| Formula | Symmetry | Functional | Median of the energy distribution of optical transitions [eV] |
|---|---|---|---|
| MoBiN₃ | C2/c | DSH | 4.454 |
| SnLu₄Ge₃O₁₄ | R-3m | HSE06 hybrid DFT | 11.40 |